DFT results

compound; symmetry; system; theory; result
Mo2IrAg2Pt3; Pmm2; at the lattice parameters of Mo2IrCo2Pt3; hybrid DFT (HSE06); density of states within about 0.2 eV of the Fermi energy 0.623 states/eV per atom
Mn7CuO8; P4/mmm; at the lattice parameters of Mg7CuO8; DFT (r2SCAN); "stiffness matrix element C13 194.3 GPa; stiffness matrix element C33 294.8 GPa; stiffness matrix element C44 59.43 GPa; max. atomic spin moment ms 4.194 μB; polycrystalline Poisson's ratio ν (Hill average) 0.391; polycrystalline P-wave velocity 6.848 km s⁻¹"
Sr2Pt4AgSb3; P-4m2; -4.5% strain along [001], no Poisson relaxation; DFT (r2SCAN); "strain energy 23.10 meV atom⁻¹; uniaxial tensile stress (negative in compression) -7.607 GPa"
PtCoAl; Pnma; -; DFT (PBEsol); magnetization M 0.3 μB/atom